Simulation summary

r2SCAN+rVV10 predicts that a free-standing (101) film of 8 cation layers cut from non-polar orthorhombic (Pbcn) HfO2 (indexed on a 4.9 × 5.7 × 5.2 Å cell, with 3 H2O taken up on each face per 41 Å² cell) (remark: this method missed its lab check) has a surface energy (mean of both faces, relative to the crystal and free H2O at 0 K) of -0.06 J/m2 and an energy change from the bare film (per H2O taken up, negative if favorable) of -1.695 eV.
DD-RSH-CAM gives interstitial As in zinc-blende GaP (F-43m) (remark: a lower state may be missing; a charge may not be stable; a further charge may be stable; the guest may have taken a host atom's site; this method missed its lab check) a highest stable charge of 3 e.
RPBE//rev-vdW-DF2 gives scission of CH<sub>2</sub>CH* into CH<sub>2</sub>C* and H* on the (011) face of PtSi terminated by Si (axes b < a < c) an activation barrier from the adsorbed reactant of 2.05 eV.
r2SCAN predicts that N on C's site next to a vacancy of Si in 4H-SiC (P63mc) (4H polytype, charge -3, on the Si site with 4 C at 1.88 to 1.89 Å and the C site with 4 Si at 1.88 to 1.90 Å, atom: C with 3 Si at 1.77 to 1.78 Å, 2.1 Å from the defect) has a Bader charge of C (ground state) of -2.65 e and a change in the Bader charge of C (from the perfect crystal) of 0.08 e.
r2SCAN gives an O atom (bonded to 3 In; 3.57 Å from the defect) at interstitial H (charge +1; as a hydroxyl; nearest metals Zn at 2.6 Å, Ga at 2.7 Å, In at 2.7 Å, Zn at 2.7 Å and Zn at 2.8 Å) in amorphous InGaZnO<sub>4</sub> quenched at 270 K/ps (remark: such values missed their lab check; a learned potential made the glass) a quadrupole coupling C_Q of ¹⁷O of 4.02 MHz and a field-gradient asymmetry η of 0.77.
r2SCAN+rVV10 gives wurtzite AlN with Mg on 16.7% of the cation sites and Si on 16.7% of the cation sites ((0001) film at -1% biaxial strain, one quasi-random Al32Mg8Si8N48 cell) (remark: this method missed its lab check) an electromechanical coupling kt² of 5.0 %.
PBEsol predicts that the {100}-microfaceted close-packed step (A step) on the (111) surface of Cu (Fm-3m, No. 225) (unreconstructed monolayer-high step modeled by a (335) vicinal slab with 8.0 Å terraces, site-averaged over Cu having 9 neighbors within a radius of 3.03 Å) has an outward displacement from the bulk site (normal to the vicinal surface) of -0.03 Å, a mean change in its bond lengths from the bulk of -0.8 % and a centre of its occupied d states (relative to the Fermi level) of -2.60 eV.
B2GP-PLYP-D3(BJ)//ωB97X-D3(BJ) predicts that the dissociation of PdF<sub>3</sub> into PdF<sub>2</sub> and F in the gas phase (remark: not checked against measurements; a ground state's spin is unsure) has a bond dissociation energy at 0 K of 1.85 eV.
PBE0-D4//rev-vdW-DF2 predicts that crystalline Cr(acac)3 (molecular crystal, sp. gr. P21/c, Z(primitive) = 4) (remark: the same calculation in rev-vdW-DF2 missed its lab check on differences between like compounds) has a static sublimation energy (no vibrations) of 131.3 kJ/mol, a sublimation enthalpy at 298 K of 126.4 kJ/mol and a D4 dispersion part of the static sublimation energy of 140.0 kJ/mol.
HSE06 on r2SCAN geometries predicts that an O atom (bonded to 1 In and 3 Zn at 1.93 to 2.11 Å) in amorphous multicomponent oxide with In, Ga and Zn cations in a mole ratio of 1:3:6 (undefected host, quenched structure no. 1) (remark: such values missed their lab check; a learned potential made the glass) has a quadrupole coupling C_Q of ¹⁷O of 2.33 MHz.
r2SCAN gives an O atom (bonded to 4 Zn; 3.86 Å from the defect) at interstitial H (charge -1; as a hydroxyl; nearest metals Zn at 2.4 Å, Zn at 2.4 Å, Zn at 2.4 Å, Ga at 2.9 Å and Zn at 2.9 Å) in amorphous Ga-Zn mixed oxide with a molar Ga-to-Zn ratio of 1:5 (remark: not checked against measurements; a learned potential made the glass; metals trap two of the electrons, and in HSE06 such forms are almost never as stable as charge +1; without the cell's charged background, about 0.2 eV higher per unit of positive charge; with the core hole its sign may differ) an initial-state O 1s binding-energy shift (relative to its element's mean in the defect-free film) of 0.49 eV and an initial-state O 1s binding-energy shift (relative to the same atom without the defect) of 0.62 eV.
r2SCAN+rVV10 predicts that a gain peak (mostly the umbrella of CH3 bonded to Ga) in the infrared difference spectrum (after less before, reacting groups only, field normal to the surface, 20 cm-1 line width) of the step O-H* + GaMe3 → O-GaMe2* + CH4 on alpha-cristobalite SiO<sub>2</sub> (101) surface carrying 4.9 × 10¹⁴ single silanols/cm² (lateral cell size 1.6 nm²) (remark: such values missed their lab check in r2SCAN+rVV10; the product may have lower forms) has a harmonic wavenumber of 1230 cm-1.
scalar-relativistic Hartree-Fock gives an isolated pair of neutral Ta and Au atoms (lowest electronic state found, relative to the separate atoms) (remark: not checked against measurements; lacks spin-orbit coupling, which matters here) an interaction energy (1.8 Å apart) of 8.900 eV, an interaction energy (2 Å apart) of 3.112 eV and an interaction energy (2.2 Å apart) of 0.437 eV.
r2SCAN with HSE06 band edges predicts that a Mo-for-Ga substitution (MoGa) in GaAl<sub>7</sub>N<sub>8</sub> (Cm, No. 8) (atomically ordered alloy) (remark: less sure for a partly filled d or f shell; an unsure finite-size correction; the host's gap may be too narrow) has a transition level above valence band (+3/+2) of 1.18 eV and a transition level below conduction band (+3/+2) of 4.05 eV.
r2SCAN predicts that polar orthorhombic (Pca21) ZrO2 ((111) film at +3% biaxial strain, single domain, axis 1 the long one and 3 along the polarization as counted from fluorite) (remark: not checked against measurements) has an elastic constant C11 of 187 GPa, an elastic constant C22 of 344 GPa, an elastic constant C33 of 355 GPa, an elastic constant C23 of 94 GPa, an elastic constant C13 of 33 GPa and an elastic constant C12 of 47 GPa.
r2SCAN ΔSCF on r2SCAN+rVV10 geometries predicts that a Cl atom (bonded to Mo) of intact adsorbed MoO2Cl2 on MgO(100) (clean surface) (at a coverage of 0.71/nm²) (remark: not checked against measurements; a bond of the surface opens; less sure, as electrons probably drifted into a level that the hole pulls down) has a core-level Cl 2p3/2 binding-energy shift (relative to Cl bonded to Mo in gaseous MoO2Cl2) of -3.37 eV and a final-state (screening) part of the Cl 2p3/2 shift (relative to Cl bonded to Mo in gaseous MoO2Cl2) of -1.20 eV.